Calculated properties

## BaMgNiF6 in P-31c, (10-11) facet, outermost layer F, subsurface Ni and F, from the bulk band edges
HSE06 results
E_vac − E_VBM: 8.04 eV